Calculated properties

CdCu2SSiTe3 (space group Cm) by DFT (r2SCAN) => calculated density 5.547 g/cm³, mean nearest-neighbor separation 2.400 Å, unit-cell parameter a 8.431 Å, lattice constant b 8.479 Å, cell parameter along the c axis 7.026 Å, conventional unit-cell parameter β 125.6 degrees
Ru6Zn4SiGe (space group C2/m) by DFT (r2SCAN) => calculated density 10.12 g/cm³, mean nearest-neighbor separation 2.514 Å, unit-cell parameter a 8.452 Å, lattice constant b 5.909 Å, cell parameter along the c axis 6.703 Å, conventional unit-cell parameter β 108.3 degrees
SnTe (space group Pnma) by DFT (PBEsol) => calculated density 6.789 g/cm³, mean nearest-neighbor separation 2.958 Å, unit-cell parameter a 8.474 Å, lattice constant b 4.406 Å, cell parameter along the c axis 6.454 Å, mean bond length between the Sn site and its 8 nearest neighbours 3.307 Å [measured: SnTe (Fm-3m): density 6.45 g/cm³ (298 K)]
ordered In0.625Ga0.375N (space group Cm) by DFT (r2SCAN) => calculated density 6.682 g/cm³, mean nearest-neighbor separation 2.025 Å, unit-cell parameter a 22.31 Å, lattice constant b 3.389 Å, cell parameter along the c axis 5.911 Å, conventional unit-cell parameter β 95.23 degrees
TiIr2Cu (space group I4/mmm) by DFT (r2SCAN) => calculated density 14.88 g/cm³, mean nearest-neighbor separation 2.656 Å, unit-cell parameter a 3.944 Å, cell parameter along the c axis 7.116 Å, mean bond length between the Ti site and its 12 nearest neighbours 2.700 Å
CoMg (space group Pm-3m) by DFT (r2SCAN) => calculated density 4.904 g/cm³, mean nearest-neighbor separation 2.635 Å, unit-cell parameter a 3.043 Å, mean bond length between the Mg site and its 8 nearest neighbours 2.635 Å
S2Sn2SrTe (space group C2) by DFT (r2SCAN) => calculated density 5.005 g/cm³, mean nearest-neighbor separation 2.967 Å, mean interatomic distance between tellurium and its 6 nearest neighbouring atoms 3.166 Å, mean interatomic distance between sulfur and its 6 nearest neighbouring atoms 3.012 Å
GaLa2Rh (space group P4/mmm) by DFT (r2SCAN) => calculated density 7.552 g/cm³, mean nearest-neighbor separation 3.152 Å, unit-cell parameter a 3.737 Å, cell parameter along the c axis 7.094 Å, mean bond length between the Rh site and its 8 nearest neighbours 3.121 Å
NiS3Si (space group C2/m) by r2SCAN+rVV10 => calculated density 3.105 g/cm³, mean nearest-neighbor separation 2.147 Å, unit-cell parameter a 13.94 Å, lattice constant b 3.293 Å, cell parameter along the c axis 8.816 Å, conventional unit-cell parameter β 104.7 degrees
SnGe (space group F-43m), +1.5% biaxial strain in the (001) plane by DFT (PBEsol) => calculated density 5.468 g/cm³, mean nearest-neighbor separation 2.663 Å, shortest Ge nearest-neighbour distance 2.663 Å, longest Ge–neighbour distance in the first coordination sphere 2.663 Å, relative change in the (001) interplanar spacing -1.399 %
MoVZr2 (space group Fm-3m) by DFT (r2SCAN) (remark: not the ground state) => calculated density 7.218 g/cm³, mean nearest-neighbor separation 2.909 Å, unit-cell parameter a 6.717 Å, mean bond length between the Zr site and its 8 nearest neighbours 2.909 Å
Hg4S2SeTe (space group Pm) by DFT (r2SCAN) => calculated density 7.630 g/cm³, mean nearest-neighbor separation 2.612 Å, unit-cell parameter a 7.532 Å, lattice constant b 4.349 Å, cell parameter along the c axis 7.558 Å, conventional unit-cell parameter β 109.4 degrees
Ge2PbSi5 (space group R3m) by DFT (r2SCAN) => calculated density 4.473 g/cm³, mean nearest-neighbor separation 2.403 Å, unit-cell parameter a 4.002 Å, cell parameter along the c axis 39.56 Å, mean bond length between the Pb site and its 4 nearest neighbours 2.587 Å
BaO6PRh (space group P312) by hybrid DFT (HSE06) => calculated density 5.105 g/cm³, mean nearest-neighbor separation 1.839 Å, unit-cell parameter a 4.903 Å, cell parameter along the c axis 5.738 Å, mean bond length between the P site and its 6 nearest neighbours 1.706 Å
Al2S3 (space group Imm2) by DFT (r2SCAN) => calculated density 2.275 g/cm³, mean nearest-neighbor separation 2.224 Å, unit-cell parameter a 3.670 Å, lattice constant b 11.14 Å, cell parameter along the c axis 5.360 Å, mean distance between the S site and its first-shell neighbors 2.267 Å [measured: Al2S3 (wurtzite, P63mc): density 2.55 g/cm³]
Mg8OTe7 (space group P3m1) by DFT (r2SCAN) => calculated density 3.855 g/cm³, mean nearest-neighbor separation 2.534 Å, unit-cell parameter a 8.833 Å, cell parameter along the c axis 7.036 Å, mean interatomic distance between tellurium and its 4 nearest neighbouring atoms 2.796 Å, mean interatomic distance between oxygen and its 4 nearest neighbouring atoms 2.096 Å